First-principles data

## cubic V6AlGe in #200, neutral Ge vacancy defect (Va(Ge)), relative to the pure elements, supercell of 32 atoms
MACE-MPA-0 (machine-learned potential) results
formation energy E_f: 4.09 eV

## GaTaO4 in Pnc2, neutral O interstitial, 24-atom cell, from the pure elements
DFT (r2SCAN) results
formation energy E_f: 1.85 eV

## Hf3S2SeTe3 in Cm, neutral Hf vacancy (next to 3 S, 2 Se and 1 Te), 27-atom cell, from the pure elements
optB88-vdW results
remark: doubtful: it includes the strain energy of another functional's geometry
formation energy E_f: 5.36 eV

## Ta3MoAs4P4 in Cm, neutral As vacancy (site 2 of 4), 36-atom cell, from the pure elements
PET-OMAD-S (machine-learned potential) results
formation energy E_f: 1.67 eV

## rhombohedral KNa2YCl6 in #146, neutral Cl vacancy defect (v(Cl)) (site 1 of 2), relative to the pure elements, supercell of 30 atoms
DFT (r2SCAN) results
formation energy E_f: 4.87 eV

## In3GaAl2As6 in Cm, neutral Al vacancy (site 1 of 2), 36-atom cell, from the pure elements
OFR2 results
remark: doubtful: it includes the strain energy of another functional's geometry
formation energy E_f: 4.14 eV

## rhombohedral MgZn6Se5Te2 in #160, neutral Se vacancy defect (v(Se)) (site 3 of 5), relative to the pure elements, supercell of 42 atoms
BEEF-vdW results
remark: doubtful: it includes the strain energy of another functional's geometry
formation energy E_f: 3.08 eV

## tetragonal La5PSe4 in #139, neutral P self-interstitial (P(i)), relative to the pure elements, supercell of 30 atoms
DFT (LDA) results
remark: doubtful: it includes the strain energy of another functional's geometry
formation energy E_f: 0.97 eV

## orthorhombic InGaAl2N4 in #38, neutral Ga vacancy defect (v(Ga)), relative to the pure elements, supercell of 32 atoms
PET-OMat-S+D3(BJ) (machine-learned potential) results
formation energy E_f: 7.24 eV

## monoclinic In3AsSb2 in #8, neutral Sb self-interstitial (Sb(i)), relative to the pure elements, supercell of 24 atoms
PET-OMat-S (machine-learned potential) results
formation energy E_f: 1.21 eV

## Mg2Rh2Si in P4/mbm, neutral Mg-on-Si antisite, 40-atom cell, from the pure elements
BEEF-vdW results
remark: doubtful: it includes the strain energy of another functional's geometry
formation energy E_f: 1.23 eV

## BaAg6In6 in C2/m, neutral Ba-on-In antisite (site 3 of 3), 26-atom cell, from the pure elements
PET-OMAD-S (machine-learned potential) results
formation energy E_f: 0.87 eV

## tetragonal Ga2AlP3 in #115, neutral Al antisite on the Ga site (Al(Ga)) (site 2 of 3), relative to the pure elements, supercell of 48 atoms
DFT-PBEsol results
formation energy E_f: -0.35 eV

## hexagonal Sc5Ir3 in #193, neutral H at an interstitial site (H(i)), 32-atom host supercell, Ir-rich regime
r2SCAN+D3(BJ) results
formation energy E_f: -0.93 eV

## triclinic Pb2AuI7 in #2, neutral Pb vacancy defect (v(Pb)), relative to the pure elements, supercell of 30 atoms
DFT (r2SCAN) results
formation energy E_f: 3.17 eV

## tetragonal La2Sc2In2O in #139, neutral H at an interstitial site (H(i)), relative to the pure elements, supercell of 35 atoms
DFT-PBEsol results
formation energy E_f: -0.91 eV

## triclinic La8Ru3Pt2 in #2, neutral Ru vacancy defect (v(Ru)) (7-fold site), relative to the pure elements, supercell of 26 atoms
r2SCAN+SOC results
remark: doubtful: it includes the strain energy of another functional's geometry
formation energy E_f: 0.72 eV

## triclinic Sn3Ge3Se5Te in #1, neutral Te antisite on the Sn site (Te(Sn)) (next to 5 Se and 1 Te), relative to the pure elements, supercell of 36 atoms
r2SCAN+rVV10 results
remark: doubtful: it includes the strain energy of another functional's geometry
formation energy E_f: 1.52 eV

## orthorhombic Ti3TaAl8 in #38, neutral Ti vacancy defect (v(Ti)) (site 2 of 3), relative to the pure elements, supercell of 36 atoms
SCAN results
remark: doubtful: it includes the strain energy of another functional's geometry
formation energy E_f: 2.27 eV

## cubic Si8C7Ge in #216, neutral Si antisite on the C site (Si(C)) (site 1 of 2), relative to the pure elements, supercell of 64 atoms
DFT-PBEsol results
formation energy E_f: 2.08 eV

## Hf2Zr2Co2In5 in P2/m, neutral Zr interstitial, 33-atom cell, from the pure elements
DFT-PBEsol results
remark: doubtful: a label or description may not fit the structure that was computed
formation energy E_f: 2.70 eV

## Ba6RhPd in C2/m, neutral Pd vacancy, 32-atom cell, from the pure elements
r2SCAN+SOC results
remark: doubtful: it includes the strain energy of another functional's geometry
formation energy E_f: 1.16 eV

## cubic Cs2GeBr6 in #225, neutral Ge vacancy defect (v(Ge)), relative to the pure elements, supercell of 36 atoms
DFT (r2SCAN) results
formation energy E_f: 5.25 eV

## tetragonal NaCdSb in #129, neutral Cd antisite on the Sb site (Cd(Sb)), relative to the pure elements, supercell of 24 atoms
PBEsol+D3(BJ) results
remark: doubtful
formation energy E_f: 1.32 eV